First-principles data

formula	symmetry	case	method	electronic density of states near the Fermi level (within about 0.4 eV) [states/eV per atom]
Ag3Te	Pm-3m, cubic	neutral Vac_Te center, 32-atom cell	r2SCAN meta-GGA	0.238